Calculated properties

compound	space group	case	measured	theory	remark	result
stannite-type CuInSe4Zn2	-	In_Zn center	-	DFT-HSE06	-	transition level above valence band (+1/0) 1.42 eV; transition level below conduction band (+1/0) 0.01 eV
cubic AlB14Ni20(111) surface	Fm-3m	outermost layer B, subsurface 3 Ni	-	DFT-r2SCAN	-	outer atoms move out from slab middle (B) -0.06 Å
cubic NNb	Fm-3m	dilute F_N center	-	DFT-r2SCAN	-	heat of solution at saturation 1.40 eV; change of volume 7.5 Å³ per solute atom
monoclinic GeNb2Te4	P2_1/c	Br_Te center, 4e Wyckoff site, (x, y, z) = (0.37, 0.74, 0.12)	-	r2SCAN+rVV10 with HSE06 band edges	-	transition level above valence band (+1/0) 0.13 eV; transition level below conduction band (+1/0) 0.11 eV
HfO2	-	He migration by the interstitial mechanism, polar orthorhombic, charge 0	-	RPA+ on r2SCAN's orbitals	this method missed its lab check	migration barrier (along [0 0 1]) 1.49 eV
monoclinic Al9Mn2(001) surface	P2_1/c	outermost layer half a layer of Al, subsurface 3 Al and, on the other side, outermost layer half a layer of Al, subsurface Mn	-	DFT-r2SCAN	-	mean surface energy 1.24 J/m²; mean tensile surface stress averaged over directions 0.9 N/m
Mg2GaPN4	Pmn21	(230) surface, ending in MgGa (out of Mg4Ga2P2N4) over N, N, Mg3GaP2N4 (out of Mg4Ga2P2N4) and N, from the bulk band edges	-	DFT-HSE06	-	electron affinity 0.96 eV
monoclinic CdGeO5Pt	C2/c	Pt_Cd center, in equilibrium with the host's decomposition products	-	r2SCAN with HSE06 band edges	further charges may be stable	formation energy with Fermi level at valence band top (charge +1) 2.59 eV; formation energy with Fermi level at valence band top (charge 0) 2.43 eV; formation energy with Fermi level at valence band top (charge -1) 4.25 eV
monoclinic F9PdPt2(11-2) surface	C2	outermost layer PtF, subsurface F, from the bulk band edges	-	DFT-r2SCAN	-	ionization potential 7.59 eV
triclinic GeLi2O4Rb2(101) surface	P-1	outermost layer Li, subsurface 2 Rb	-	DFT-r2SCAN	-	outer atoms move out from slab middle (Li) -0.26 Å
Cu2HfIn	Fm-3m	(110) surface, ending in Cu2HfIn over Cu2HfIn	-	DFT-r2SCAN	-	outer atoms move out from slab middle (Cu) -0.03 Å; outer atoms move out from slab middle (Hf) -0.09 Å; outer atoms move out from slab middle (In) 0.19 Å
eta-Nb3Fe3N	Fd-3m	neutral N vacancy, N-rich	-	DFT-r2SCAN	-	formation energy 3.58 eV
tetragonal CoGdSi3(101) surface	I4mm	outermost layer half a layer of Gd, subsurface Si	-	DFT-r2SCAN	-	mean surface energy 1.54 J/m²; mean tensile surface stress averaged over directions 1.7 N/m
defect chalcopyrite ZnGa2Se4	I-4	Li on Zn's site	-	r2SCAN with HSE06 band edges	further charges may be stable	zero phonon line (electron capture at charge 0) 2.10 eV; relaxation energy (electron capture at charge 0) 0.40 eV; mean phonon energy (electron capture at charge 0) 22 meV; lower bound on the Huang Rhys factor (electron capture at charge 0) 18.3; classical barrier to nonradiative capture (electron capture at charge 0) 1.77 eV; emission peak if radiative (electron capture at charge 0) 1.69 eV
orthorhombic Br7P(011) surface	Pnma	outermost layer half a layer of Br, subsurface Br, Br, 2 Br and Br, from the bulk band edges	-	r2SCAN+rVV10	-	electron affinity 5.31 eV
monoclinic Al2S2Se2Zn(100) surface	C2	outermost layer Se (out of SeS), subsurface S (out of SeS) and ZnAl2, from the bulk band edges	-	DFT-r2SCAN	-	electron affinity 4.21 eV
orthorhombic CdMg2S3	Fdd2	Li_Cd center	-	r2SCAN with HSE06 band edges	-	emission width at 300 K (electron capture at charge 0) 0.52 eV
orthorhombic PtSmSn(001) surface	Pnma	outermost layer Sm, subsurface PtSn	-	DFT-r2SCAN	-	outer atoms move out from slab middle (Sm) -0.23 Å
double perovskite Ca2O6SbSc	-	Zr_Sc center	-	r2SCAN with HSE06 band edges	-	unpaired electrons (charge +1) 0.00; unpaired electrons (charge 0) 1; unpaired electrons (charge -1) 0.00
quartz (O2Si)	P3_221	Hf_Si-F_O pair	-	DFT-r2SCAN	-	metastable transition level above valence band (+1/0) 4.88 eV; metastable transition level above valence band (0/-1) 3.72 eV
m-O2Zr	-	Sc_Zr-La_Zr pair	-	DFT-r2SCAN	-	binding energy (positive if they attract) (La_Zr(-1) + Sc_Zr(-1) → La_Zr–Sc_Zr(-2)) -0.09 eV
orthorhombic SSn3Te2(101) surface	Immm	outermost layer Sn, subsurface Te	-	r2SCAN+rVV10	-	outer atoms move out from slab middle (Sn) -0.29 Å
hexagonal Gd2O3(10-11) surface	P-3m1	outermost layer half a layer of O, subsurface Gd, from the bulk band edges	Gd2O3 (Ia-3): electron affinity = 2.5 eV	DFT-HSE06	-	electron affinity 1.13 eV
PbxSc1−xSe (x = 0.733)	Fm-3m	random alloy	-	r2SCAN+rVV10	The cell didn't keep the structure that is given, since its atoms moved up to 1.1 Å from their sites and it was strained by 9%, so its values are those of a distorted form	formation energy -0.95 eV per atom